Computed values

tetragonal WBaO4, ruthenium atom occupying a tungsten lattice site (Ru_{W}), 25% Ru substitution / DFT-r2SCAN / computed energy gap between occupied and unoccupied states: 1.230 eV